DFT results

Crystal & Symmetry & Method & Volume [Å³/atom] \\
\hline
Mo1 Nb3 Ru4 & P4/mmm, No. 123 & GGA-PBEsol & 15.3 \\